Simulation summary

According to DFT (PBEsol), W3Ta5 in P2/m (lattice fixed to that of W3Mo5) has a density of states within about 0.2 eV of the Fermi level of 0.728 states/eV per atom.
According to DFT (r2SCAN), cubic Laves phase TaCo2 (ε_[001] = +3.6%, uniaxial) has a density of states within about 0.2 eV of the Fermi level of 1.011 states/eV per atom, a spin polarisation near the Fermi level of 13.63 % and a largest spin moment on one atom of 1.736 μB.
At the BLYP level, α-Sn (remark: doubtful) shows a density of states within about 0.2 eV of the Fermi level of 0.127 states/eV per atom.
According to DFT (r2SCAN), TiW in Pm-3m (ε_[111] = +1.2%, uniaxial) has a density of states within about 0.2 eV of the Fermi level of 1.611 states/eV per atom, a mean Fermi velocity of 4.607 10⁵ m/s, an energy relative to the unstrained cell of 1.150 meV/atom and a uniaxial stress, positive in tension of 1.993 GPa.